Calculated properties

Task: estimate the DD-PBE0 on HSE06 geometries result for a pair made of a P atom occupying a C lattice site and a vacancy on the C sublattice in 4H-SiC (space group #186) (4H polytype, charge 0, spin 1/2, on the hexagonal site of C and the quasi-cubic site of C, about Cs symmetry, nucleus: Si with 2 C at 1.95 Å, 1 P at 2.26 Å and 1 Si at 2.37 Å, 2.83 Å from the atom with the most spin) (remark: this charge is never the stable one; the isotropic part lacks core polarization).
Answer: isotropic ²⁹Si hyperfine coupling a 6.63 MHz and axial ²⁹Si hyperfine coupling b (A∥ = a + 2b) -4.10 MHz

Q: What does hybrid DFT (HSE06) give for a pair made of a substitutional Zn atom and a Fe interstitial defect in Si (charge 0, spin 2, about Cs symmetry, nucleus: Si with 4 Si at 2.36 to 2.41 Å and 1 Fe at 2.75 Å, 2.75 Å from the atom with the most spin) (remark: the isotropic part lacks core polarization)?
A: The isotropic ²⁹Si hyperfine coupling a is -7.09 MHz and the axial ²⁹Si hyperfine coupling b (A∥ = a + 2b) is -1.05 MHz.

Q: What does PBEsol on HSE06 geometries give for a C interstitial defect in beta-Si3N4 (charge 0, spin 1, about Cs symmetry, nucleus: Si with 4 N at 1.73 to 1.74 Å, 5.25 Å from the atom with the most spin) (remark: the isotropic part lacks core polarization)?
A: The isotropic ²⁹Si hyperfine coupling a is -5.31 MHz and the axial ²⁹Si hyperfine coupling b (A∥ = a + 2b) is -0.35 MHz.

Q: What does r2SCAN on HSE06 geometries give for a pair made of a N atom occupying an O lattice site and a N atom occupying an O lattice site in quartz (SiO2) (space group #154) (charge -1, spin 1/2, about C1 symmetry, nucleus: Si with 3 O at 1.63 Å and 1 N at 1.67 Å, 1.67 Å from the atom with the most spin) (remark: HSE06, which gave the structure, may spread the hole too far; the isotropic part lacks core polarization)?
A: The isotropic ²⁹Si hyperfine coupling a is 27.7 MHz and the axial ²⁹Si hyperfine coupling b (A∥ = a + 2b) is -1.61 MHz.